DFT results

MoO₆Re (Pmm2) (under uniaxial strain of -1.5% in the [010] direction) was studied in PBEsol, where its calculated band gap equals 0.00 eV.